[HSE06-D3(BJ) on r²SCAN+rVV10 geometries] parallel bilayer of BN in Ab Ab stacking, in-plane lattice strained +2% along both axes, site letters run upward, cations lowercase and anions uppercase (remark: not checked against measurements; sensitive to the layer spacing, which this method didn't relax): energy relative to Ab Bc stacking = 23.08 meV per unit cell